Computed values

According to ωB97M-V/C-PCM//B3LYP-D4, the aqueous cleavage of the Si-O bond of SiF-O at a corner of the cage Si4O6, whose other corners bear H (a cluster model of SiO2) by HF with H3O⁺ (3 further explicit waters, etchant at 1 mol/L, its parts already together, associative path) (remark: this method missed its lab check) has a ΔGRC relative to isolated reactants (T = 25 °C) of 43.8 kJ/mol, a Gibbs free energy difference ΔG at 25 °C of transition state 1 (Si-F formation accompanied by H transfer) with respect to the sum of the isolated reactants of 59.6 kJ/mol, a Gibbs free energy of the intermediate (adduct) relative to the separated reactants at 25 °C of 44.1 kJ/mol and a ΔG(separated reactants → product complex) at 25 °C of -52.6 kJ/mol.
According to r²SCAN+rVV10, H2O adsorbed on α-cristobalite SiO2(101) with 4.9 Si-CH3 per nm² (coverage 0.61 per nm², intact) has a Bader charge on the adsorbate (net, positive for electron loss) of -0.01 e and a ΔE_vac on adsorption of 0.29 eV.
At the transition-state theory on PBE0-D3(BJ) level, the gas-phase reaction Ti(NMe2)3(OMe) → TiH(NMe2)3 + HCHO (remark: not checked against measurements; the saddle lies below the separated products) shows a log10 k∞ (s⁻¹) at 200 °C of -15.1, a log10 k∞ (s⁻¹) at 300 °C of -10.3 and a log10 k∞ (s⁻¹) at 400 °C of -6.8.
According to hybrid DFT (HSE06), V_O with added Cl near the a-HfO2/a-InGaZn4O7 interface (0.2 Å deep in a-HfO2, measured from interface 1) (remark: one site in one model; includes a wider rearrangement of the stack; not checked against measurements) has an energy gain on capture of a free Cl atom (positive if bound) without change of the charge state +1 of 4.19 eV.
According to rev-vdW-DF2, I-covered CoSi2(111) surface with Si termination (atomic I adlayer) (1.12 nm² of surface per periodic cell) (remark: not checked against measurements) has an adlayer formation energy per adsorbate at 0.9/nm², with gas-phase I2 as the reference state of -1.40 eV, an adlayer formation energy per adsorbate at 1.8/nm², with gas-phase I2 as the reference state of -1.40 eV, an adlayer formation energy per adsorbate at 2.7/nm², with gas-phase I2 as the reference state of -1.39 eV, an adlayer formation energy per adsorbate at 3.6/nm², with gas-phase I2 as the reference state of -1.38 eV, an adlayer formation energy per adsorbate at 4.5/nm², with gas-phase I2 as the reference state of -1.35 eV and an adlayer formation energy per adsorbate at 5.4/nm², with gas-phase I2 as the reference state of -1.29 eV.
According to r²SCAN+rVV10, wurtzite GaN with B on 4.17% of the cation sites (stress-free, one quasi-random Ga46B2N48 cell, uniform polarization reversal through the layered hexagonal structure) (remark: not checked against measurements) has a ferroelectric switching barrier of 472.4 meV per formula unit and an energy difference between the reversed and initial states at fixed dopant positions of 0.0 meV per formula unit.
According to scalar-relativistic CCSD(T), an isolated H⁰–La⁰ atom pair (collision treated classically, repulsive wall only, lowest state found, as a function of relative translational energy) (remark: not checked against measurements) has a momentum-transport cross section for collisions at 100 eV of 1.36 Å², a momentum-transport cross section for collisions at 300 eV of 0.621 Å² and a momentum-transport cross section for collisions at 1000 eV of 0.224 Å².
At the a collision-limit estimate on CCSD(T)//PBE0-D3(BJ) level, the gas-phase reaction SiCl3(acac) → SiCl2(acac) + Cl (acac: acetylacetonato) (remark: not checked against measurements) shows an upper limit of log10 k∞ (k∞ in s⁻¹) at 200 °C of -12.7, an upper limit of log10 k∞ (k∞ in s⁻¹) at 300 °C of -7.5 and an upper limit of log10 k∞ (k∞ in s⁻¹) at 400 °C of -3.9.
According to PBE0-D3(BJ)//ωB97X-D3(BJ), the gas-phase dissociative ionization e⁻ + SiCl2(NMe3) → SiCl(NMe3)⁺ + Cl + 2 e⁻ (remark: not checked against measurements) has a thermochemical threshold at 0 K of 10.30 eV.
According to r²SCAN+rVV10//rev-vdW-DF2, the reaction tmm* → CH2C(CH)CH2* + H* on Mo/N-terminated β-Mo2N(001) (tmm: trimethylenemethane) (remark: the same calculation in rev-vdW-DF2 missed its lab check; the program warned about an electronic state) has an intrinsic activation energy of the surface step, from the adsorbed reactant of 0.62 eV.
According to harmonic transition-state theory on RPBE//rev-vdW-DF2, the reaction SiH3Br* → SiH3* + Br* on Si-terminated hexagonal MoSi2(10-11) (remark: the surface itself rearranges; the saddle is mainly another motion than the bond's breaking; further bonds break past the saddle) has a log10 of the reverse rate constant in s⁻¹ at 300 °C, per site at unit coverages of 4.1.
According to RPBE//rev-vdW-DF2, cyclo[C(CH2)CCHCHCH]* → cyclo[C(CH)CCHCHCH]* + H* on Pt(111) (remark: not checked against measurements) has a reaction energy E_rxn, non-interacting separate adsorbates of 0.20 eV.
At the harmonic transition-state theory on rev-vdW-DF2 level, the reaction Al(C2H5)3* + Ti(N(CH3)2)2Cl2* → Al(C2H5)3Cl* + Ti(N(CH3)2)2Cl* on Al-terminated Al3Ti(110) (remark: this method missed its lab check on barriers; the program warned about an electronic state; close to its periodic image, so may depend on the cell's size; a lower path, on which other bonds change too, may exist; a reactant or product has no intact minimum) shows a log10 of the reverse rate constant in s⁻¹ at 300 °C, per site at unit coverages of 1.1.
According to DFT (r2SCAN), the complex formed by magnesium replacing silicon and the nitrogen vacancy in β-Si3N4 (minimum-energy configuration at every charge state) (remark: not checked against measurements) has a trap level Et − Ev (+1/-1) of 0.67 eV, a pressure coefficient of ε(+1/-1) − EV of -23 meV/GPa and a pressure derivative of the (+1/-1) level depth below the conduction-band minimum of 37 meV/GPa.
At the DFT (r2SCAN) level, decohesion at a (10-10) layer of arsenic atoms substituting for nitrogen in Al1 N1 in P6_3mc (hexagonal wurtzite, arsenic sheet concentration 1.62 atoms per nm² or 1 for every 4 primitive 2D cells, uncharged cell, split between atomic planes spaced 1.79 Å, each surface exposing both Al and N) shows a rigid-body separation energy E_sep at a crack opening of 0.25 Å of 0.539 J/m², a rigid-body separation energy E_sep at a crack opening of 0.45 Å of 1.327 J/m², a rigid-body separation energy E_sep at a crack opening of 0.65 Å of 2.139 J/m², a rigid-body separation energy E_sep at a crack opening of 0.9 Å of 3.032 J/m², a rigid-body separation energy E_sep at a crack opening of 1.4 Å of 4.246 J/m² and a rigid-body separation energy E_sep at a crack opening of 2.2 Å of 5.055 J/m².
At the r²SCAN+rVV10 level, a free-standing (100) slab of polar orthorhombic (Pca21) HfO2 with 2 cation layers (polar axis along c, 2 H2O adsorbed on each surface per 25 Å² cell) (remark: this method missed its lab check) shows an E_surf (mean of both faces, relative to the crystal and free H2O at 0 K) of -0.07 J/m².